compound	space group	case	method	remark	result
tetragonal Ag3GaTe4	I-42m, tetragonal	neutral vacant Te site, 32-atom cell	GGA-PBEsol	-	density of states within about 0.4 eV of the Fermi level 0.510 states/eV per atom
Sr2Mn2SnO8	C2/m	(110) surface, 15.5 Å film	r²SCAN	-	largest spin moment on one atom 2.632 μB
tetragonal CaPd4P2	P42/mnm, tetragonal	La dopant on a Ca site, 25% La	MS-B86bl	-	density of states within about 0.4 eV of the Fermi level 0.512 states/eV per atom
orthorhombic CsPSSe2(110)	Immm, orthorhombic	22.7 Å film	HSE	-	ionization potential 5.47 eV
orthorhombic La2Pt3AgGe4	C222, orthorhombic	Ga dopant on a Ge site (site 3 of 3), 1 in 12	GGA-PBEsol	-	density of states within about 0.4 eV of the Fermi level 0.480 states/eV per atom
orthorhombic Hf4Ti2SiGe3	Amm2, orthorhombic	-	optB88-vdW	-	density of states within about 0.4 eV of the Fermi level 0.801 states/eV per atom; energy of mixing from Hf2TiSi2 and Hf2TiGe2 in the P4/mbm structure 1.567 meV/atom
FrAg3S2	P-3m1	neutral Ag interstitial, 36-atom cell	r²SCAN	doubtful: the moment doesn't fit the electron count, so bands are partly filled on this k-mesh	net spin moment of the cell 0.778 μB; largest spin moment on one atom 0.170 μB
CoIrPd6Zn8	I4/mmm	-	r²SCAN	-	volume 13.6 Å³ per atom
monoclinic Lu4Te2SeS	P2/m, monoclinic	-	HSE	-	bulk modulus 79 GPa
monoclinic Ca2AgCu2(010)	C2/c, monoclinic	8.4 Å film	HSE	-	density of states within about 0.2 eV of the Fermi level 0.441 states/eV per atom
HfAuIn	P-6m2	Ni substituting for Au, 1 in 12	r²SCAN	-	mean distance from the doped site to its 3 nearest neighbours 2.554 Å
tetragonal PdAl4Si	I41/amd, tetragonal	-	GGA-PBEsol	-	formation energy -0.33 eV per atom
trigonal Rh2Pt	P-3m1, trigonal	-	optB86b-vdW	-	density of states within about 0.2 eV of the Fermi level 1.616 states/eV per atom; mean Fermi velocity 4.077 10⁵ m/s
monoclinic ScPd6Ga2(010)	C2/m, monoclinic	6.7 Å film	r²SCAN	-	work function 4.45 eV
rhombohedral VSb3Se8	R-3m, rhombohedral	nanosheet, 1 layer	r2SCAN+D3(BJ)	-	net magnetic moment 0.16 μB per atom
monoclinic Y2Sc4InN7	C2/m, monoclinic	neutral vacant Sc site (site 1 of 2), 42-atom cell, from the pure elements	SevenNet-0 (machine-learned potential)	-	formation energy 6.54 eV
HfSnGeSiO8	Imm2	-	LAK	doubtful: the cell and its end members may not have kept one structure	energy of mixing from HfSn2SiO8 and HfGe2SiO8 in the Immm structure 8.545 meV/atom
FeGeO3 clinopyroxene	C2/c	(001) surface, 7.5 Å film	r²SCAN	doubtful: the run may have ended in a false, metastable or unconverged electronic or spin state	surface energy 1.29 J/m²
cubic V3Ga2N	P4132, cubic	C dopant on a N site, 12.5% C	r2SCAN+D3(BJ)-ATM	-	density of states within about 0.4 eV of the Fermi level 0.565 states/eV per atom
delta-Pd2Al3	P-3m1	Cu substituting for Pd, 1 in 18	SOGGA	-	substitution energy 1.36 eV
orthorhombic TiNb2Ge6	C222, orthorhombic	Sb dopant on a Ge site (next to 5 Ge, 2 Nb and 3 Ti), 1 in 24	r²SCAN	-	density of states within about 0.4 eV of the Fermi level 0.330 states/eV per atom
monoclinic Pt4S6TeSe	Cm, monoclinic	-	r2SCAN+D3(BJ)	-	energy of mixing from Pt2S3Se and Pt2S3Te in the Pm structure 1.124 meV/atom
orthorhombic SrPd5Bi2	Immm, orthorhombic	-	r²SCAN	-	density of states within about 0.2 eV of the Fermi level 0.459 states/eV per atom
Li2S	Pnma	(010) surface, 7.5 Å film	HSE	-	computed band gap 3.93 eV